First-principles data

With PBEsol, we obtain for an Ag2 Cr1 O2(10-10) slab in #164 (film thickness 5.0 Å) a workfunction of 4.56 eV.

Calculations on a C1 N1 Zr4(110) slab in #109 (film thickness 10.8 Å) with PBEsol yield a workfunction of 3.11 eV.